Calculated properties

Within WC, a two-dimensional crystal of MoWS₃Te (biaxial in-plane strain ε = +1.6%) is found to have a calculated bandgap of 1.02 eV.
Cd4Mg6TeS3Se6 in Pm was studied in GGA-PBEsol, where its calculated bandgap equals 1.15 eV.
Ta2VO6 in P42/mnm (+2% biaxial strain in the (001) plane) was studied in HSE (remark: not the ground state), where its calculated bandgap equals 1.13 eV.
Ni₂Nb₅ in I4/mmm (P = 16 GPa) was studied in r²SCAN, where its calculated bandgap equals 0.00 eV.
ZrHfSi₂As₂ in P4mm was studied in DFT-LDA, where its calculated bandgap equals 0.00 eV.
AuTa₃ in Cmmm (P = 8 GPa) was studied in PBEsol+SOC, where its calculated bandgap equals 0.00 eV. Experiment gives AuTa3 (A15, Pm-3n) at ambient pressure a band gap of 0 eV (a metal, no gap).
Fe₅ZrTi₄ in P4/mmm (P = 6 GPa) was studied in GGA-PBEsol, where its calculated bandgap equals 0.00 eV.
MnP-type zirconium monotelluride (P = 3 GPa) was studied in HSE12s, where its calculated bandgap equals 0.00 eV.
Within DFT-LDA, Ga₅NiPdSr in Imm2 is found to have a calculated bandgap of 0.00 eV.
Zn₄HgS₂Se₃ in R3m (-2.4% biaxial (101̄0) strain at constant perpendicular cell length) was studied in HSE, where its calculated bandgap equals 1.97 eV.
Within HSE06+D3(BJ), VRbOCl₄ in C2 (lattice parameters set to RbVOBr₄ values) is found to have a calculated bandgap of 2.71 eV.
Within GFN1-xTB (tight binding), ZrSe3 in Cmcm (-3% biaxial strain in the (010) plane) (remark: doubtful: it relaxed to a cell whose proportions differ from the given one's by over 8%) is found to have a calculated bandgap of 0.00 eV. Experimentally, unstrained ZrSe3 (ZrSe3 type, P21/m) has an optical gap of 1.25 eV.